When AlGa2Nb3N8 [Pm] is calculated with DFT (LDA) (remark: doubtful: it includes the strain energy of another functional's geometry), the E_mix (ref. Ga3Nb3N8 and Al3Nb3N8, both Pm) is 0.172 meV atom⁻¹.
We ran DFT (LDA) on a sheet of Sn3PtS2Se6 (remark: doubtful) and found that its electron affinity χ is 5.14 eV.
When a (11-20)-oriented surface of niobium molybdenum nitride (NbMoN2) [P-6m2] (5.9 Å film) is calculated with PET-OMat-S (machine-learned potential), the surface energy σ is 1.48 J m-2.
We ran DFT (LDA) on a nanosheet of ε-indium(II) selenide (3 layers) and found that its ionization potential (IP) is 5.70 eV.
We ran DFT-PBEsol on a (11-20)-oriented surface of rhombohedral cadmium metastannate (5.5 Å film) and found that its electron affinity χ is 5.35 eV.
We ran DFT-PBEsol on barium zirconium oxide (BaZrO2) [R3m] (remark: doubtful: it includes the strain energy of another functional's geometry) and found that its heat of formation is -2.35 eV atom⁻¹.
When tantalum iridium silicide (TaIrSi2) [Pmn2_1] is calculated with DFT-PBE, the heat of formation is -0.39 eV atom⁻¹.
When Ga4TeSeS2 [P3m1] is calculated with PBE+D3(BJ), the lattice parameter a is 3.779 Å and the lattice constant c is 15.73 Å.